## Sc4MgRh2Pd [R-3m]
r2SCAN results
spectral position of the reflectivity minimum: 470 nm
dip reflectance: 33 %